[HSE06 with spin-orbit coupling] Pb4SnSe5 (space group R-3m, #166): narrowing of HSE06's band gap by spin-orbit coupling = 0.47 eV
[HSE06 with spin-orbit coupling] Pb3As2 (space group R-3m, #166): narrowing of HSE06's band gap by spin-orbit coupling = 0.00 eV
[HSE06 with spin-orbit coupling] Bi3AsTe2 (space group C2/c, #15): narrowing of HSE06's band gap by spin-orbit coupling = 0.00 eV
[HSE06 with spin-orbit coupling] Au3SnBi2 (space group Cmcm, #63): narrowing of HSE06's band gap by spin-orbit coupling = 0.00 eV
[HSE06 with spin-orbit coupling] Bi3GeS6 (space group Cmc2_1, #36): narrowing of HSE06's band gap by spin-orbit coupling = 0.00 eV
[HSE06 with spin-orbit coupling] rocksalt yttrium monobismuthide (space group Fm-3m, #225): narrowing of HSE06's band gap by spin-orbit coupling = 0.00 eV
[HSE06 with spin-orbit coupling] chalcopyrite TlCuS2 (space group I-42d, #122): narrowing of HSE06's band gap by spin-orbit coupling = 0.00 eV
[HSE06 with spin-orbit coupling] K2In7Bi (space group P4mm, #99): narrowing of HSE06's band gap by spin-orbit coupling = 0.00 eV